DFT results

optB88-vdW//rev-vdW-DF2 predicts that the reaction Ta((CH3)3CN)(N(CH3)2)(NH2)* → Ta((CH3)3CN)(HN(CH3)2)(NH)* on N-terminated ε-TaN(10-11) (remark: this method puts whole depositions too far uphill) has a ΔrE for separately adsorbed species of 0.13 eV. rev-vdW-DF2 predicts that the reaction AlFI* → AlF* + I* on Al-terminated D023-ZrAl3(110) (remark: this method puts whole depositions too far uphill) has a ΔrE for separately adsorbed species of 0.09 eV. r2SCAN+rVV10//rev-vdW-DF2 gives adsorbed HCHO → adsorbed HCO + adsorbed H on Ru(0001) bearing 1.9 adsorbed chd per nm² (1.59 nm² cell, chd: 1,3-cyclohexadiene) (remark: not checked against measurements; an adsorbed state may be short-lived) a ΔrE for separately adsorbed species of -0.50 eV. RPBE//rev-vdW-DF2 gives the surface reaction Rh(CH2CHCH2)(CO)2(ads) + O(ads) → Rh(CH2CHCH)(CO)2(ads) + OH(ads) on Rh(100) (remark: this method puts whole depositions too far uphill) a ΔrE for separately adsorbed species of -0.30 eV.